Calculated properties

[r2SCAN with HSE06 band edges] MgO in Fm-3m, As on O's site (remark: such peaks were too low in GaN; this method missed its lab check on levels): luminescence band maximum for radiative capture of a hole by the defect with charge -1 = 2.54 eV
[r2SCAN with HSE06 band edges] cubic CaF2, Sc replacing Ca (remark: such peaks were too low in GaN; this method missed its lab check on levels): luminescence band maximum for radiative capture of a hole by the defect with charge 0 = 5.98 eV
[r2SCAN with HSE06 band edges] cubic BAs, C replacing B (remark: such peaks were too low in GaN; this method missed its lab check on levels): luminescence band maximum for radiative capture of a hole by the defect with charge 0 = 1.40 eV
[r2SCAN with HSE06 band edges + a polaron self-interaction correction] orthorhombic ZrO2 in Pca21, Sr replacing Zr (remark: a charge may not be stable; such peaks were too low in GaN): Eem (radiative e⁻ capture, initial charge -1) = 2.99 eV
[r2SCAN with HSE06 band edges] tetragonal ordered Ge0.25Si0.75 in P-4m2, Fe interstitial, an ordered alloy (remark: a lower state may be missing; such peaks were too low in GaN; this method missed its lab check on levels): Eem (radiative e⁻ capture, initial charge +1) = 0.47 eV
[r2SCAN+rVV10 with HSE06 band edges] greenockite (CdS), Mo replacing Cd (remark: such peaks were too low in GaN): luminescence band maximum for radiative capture of a hole by the defect with charge +1 = 0.92 eV
[r2SCAN with HSE06 band edges + a polaron self-interaction correction] zircon-type ZrSiO4, Ga replacing Zr (remark: a charge may not be stable; such peaks were too low in GaN; this method missed its lab check on levels): Eem (radiative e⁻ capture, initial charge 0) = 4.07 eV
[r2SCAN with HSE06 band edges] monoclinic HfO2 in P21/c, N replacing O, on the 4e site with 3 Hf + 1 O neighbours at a mean 2.19 Å (remark: such peaks were too low in GaN; this method missed its lab check on levels): Eem (radiative e⁻ capture, initial charge 0) = 2.54 eV
[r2SCAN with HSE06 band edges] c-BN, As replacing N (remark: such peaks were too low in GaN): Eem (radiative e⁻ capture, initial charge +1) = 4.18 eV
[r2SCAN+rVV10 with HSE06 band edges] orthorhombic Sb2Se3 in Pnma, Ga replacing Sb, on the 4c site with 5 Se neighbours at a mean 2.84 Å (remark: a lower state may be missing; such peaks were too low in GaN): luminescence band maximum for radiative capture of a hole by the defect with charge -2 = 0.42 eV
[r2SCAN with HSE06 band edges] cuprite (Cu2O), Sb replacing Cu (remark: such peaks were too low in GaN): luminescence band maximum for radiative capture of a hole by the defect with charge 0 = 0.98 eV
[r2SCAN with HSE06 band edges] alpha-Si3N4 in P31c, Nb replacing Si, on the 6c site with 4 N neighbours at a mean 1.74 Å (remark: such peaks were too low in GaN; this method missed its lab check on levels): luminescence band maximum for radiative capture of a hole by the defect with charge 0 = 2.38 eV
[r2SCAN+rVV10 with HSE06 band edges] 2H-MoS2, Ge replacing S (remark: such peaks were too low in GaN): luminescence band maximum for radiative capture of a hole by the defect with charge -2 = 0.90 eV
[r2SCAN with HSE06 band edges] zinc-blende ZnSe, P replacing Zn (remark: such peaks were too low in GaN): luminescence band maximum for radiative capture of a hole by the defect with charge 0 = 0.68 eV
[r2SCAN+rVV10 with HSE06 band edges] 2H-MoSe2, Ru replacing Mo (remark: such peaks were too low in GaN): Eem (radiative e⁻ capture, initial charge +1) = 0.63 eV
[r2SCAN with HSE06 band edges] 4H-SiC, Pd replacing C, on the 2b site with 4 Si neighbours at a mean 1.88 Å (remark: such peaks were too low in GaN): luminescence band maximum for radiative capture of a hole by the defect with charge +1 = 1.13 eV
[r2SCAN with HSE06 band edges + a polaron self-interaction correction] YAG (Y3Al5O12), Zn replacing Y (remark: such peaks were too low in GaN; this method missed its lab check on levels): Eem (radiative e⁻ capture, initial charge 0) = 3.27 eV
[r2SCAN with HSE06 band edges] monoclinic Ga2O3, Ni interstitial (remark: a lower state may be missing; such peaks were too low in GaN): luminescence band maximum for radiative capture of a hole by the defect with charge +1 = 0.92 eV
[r2SCAN with HSE06 band edges + a polaron self-interaction correction] B-Ta2O5 in C2/c, Ca replacing Ta (remark: a charge may not be stable; such peaks were too low in GaN): Eem (radiative e⁻ capture, initial charge -2) = 1.77 eV
[r2SCAN with HSE06 band edges] cubic Sc2O3 in Ia-3, Mo on Sc's site, on the 8a site with 6 O neighbours at a mean 2.12 Å (remark: such peaks were too low in GaN): Eem (radiative e⁻ capture, initial charge +2) = 2.13 eV
[r2SCAN+rVV10 with HSE06 band edges] alpha-GeSe in Pnma, Ni on Ge's site (remark: such peaks were too low in GaN; this method missed its lab check on levels): Eem (radiative e⁻ capture, initial charge 0) = 0.48 eV
[r2SCAN with HSE06 band edges] ZB GaAs, Zr replacing Ga (remark: such peaks were too low in GaN; this method missed its lab check on levels): luminescence band maximum for radiative capture of a hole by the defect with charge 0 = 0.96 eV
[r2SCAN with HSE06 band edges] wurtzite AlN in P63mc, Mo replacing Al (remark: such peaks were too low in GaN): Eem (radiative e⁻ capture, initial charge +2) = 3.04 eV
[r2SCAN with HSE06 band edges] sinoite (Si2ON2), Zn interstitial (remark: a lower state may be missing; such peaks were too low in GaN): luminescence band maximum for radiative capture of a hole by the defect with charge 0 = 2.44 eV
[r2SCAN with HSE06 band edges] cubic Dy2O3 in Ia-3, Ti replacing Dy, on the 8a site with 6 O neighbours at a mean 2.28 Å (remark: such peaks were too low in GaN; this method missed its lab check on levels): luminescence band maximum for radiative capture of a hole by the defect with charge 0 = 2.88 eV
[r2SCAN+rVV10 with HSE06 band edges] tungstenite (WS2) in P63/mmc, Sb replacing W (remark: such peaks were too low in GaN; this method missed its lab check on levels): Eem (radiative e⁻ capture, initial charge 0) = 1.19 eV
[r2SCAN+rVV10 with HSE06 band edges] trigonal Te, Mo interstitial (remark: an unsure finite-size correction; a lower state may be missing; a charge may not be stable; such peaks were too low in GaN; this method missed its lab check on levels): Eem (radiative e⁻ capture, initial charge +2) = 0.29 eV
[r2SCAN with HSE06 band edges + a polaron self-interaction correction] α-Al2O3 in R-3c, interstitial K (remark: a lower state may be missing; such peaks were too low in GaN): luminescence band maximum for radiative capture of a hole by the defect with charge 0 = 5.06 eV
[r2SCAN with HSE06 band edges] monoclinic Al7BN8 in Cm, Sn replacing B, an ordered alloy (remark: such peaks were too low in GaN; this method missed its lab check on levels): luminescence band maximum for radiative capture of a hole by the defect with charge -1 = 2.10 eV
[r2SCAN with HSE06 band edges] argutite (GeO2), Mo replacing Ge (remark: such peaks were too low in GaN): Eem (radiative e⁻ capture, initial charge +2) = 1.99 eV
[r2SCAN with HSE06 band edges] alpha-TeO2 in P41212, F on O's site (remark: such peaks were too low in GaN; this method missed its lab check on levels): luminescence band maximum for radiative capture of a hole by the defect with charge -1 = 1.79 eV
[r2SCAN+rVV10 with HSE06 band edges] cubic InP in F-43m, Fe interstitial (remark: a lower state may be missing; such peaks were too low in GaN): Eem (radiative e⁻ capture, initial charge +2) = 0.70 eV